compound	case	theory	remark	result
CpRu(CO)2Et + H$_{2}$O thermal ALD of Ru on an Ru(0001) substrate	doses: 10 Pa for 2 s then 100 Pa for 10 s, with 5 s purges	a mean-field microkinetic model on optB88-vdW//rev-vdW-DF2 (worse than guessing on published processes)	this model missed its lab check; the model has no sink for the precursor's carbon, so any that stays limits growth; no growth of Ru, with solid C favoured; that may be false, as this functional puts deposition too far uphill; not yet steady	net Ru growth per cycle (300 °C) 0.00 atoms/nm²
thermal ALD of RuSi on Ru/Si-terminated CsCl-type RuSi(110) from Ru(EtCp)2, then SiCl4, then H2	doses: 10 Pa for 2 s then 100 Pa for 10 s then 100 Pa for 10 s, with 5 s purges	a mean-field microkinetic model on optB88-vdW//rev-vdW-DF2 (worse than guessing on published processes)	this model missed its lab check; growth from the precursor alone may be false; the model has no sink for the precursor's carbon, so any that stays limits growth; some by-products' volatility is assumed; self-limited growth, with solid C favoured	net Ru growth per cycle (400 °C) 0.67 atoms/nm²; net Si growth per cycle (400 °C) 0.73 atoms/nm²